B2NP [Cm], neutral B vacancy (site 2 of 6), 24-atom cell; WC; computed E_LUMO − E_HOMO: 0.000 eV
CrFeO3 [R-3], neutral Cr vacancy, 40-atom cell; PBEsol0; computed E_LUMO − E_HOMO: 2.478 eV; net magnetic moment of the simulation cell (spin only): 22 Bohr magnetons; largest single-site spin moment (m_max): 3.970 Bohr magnetons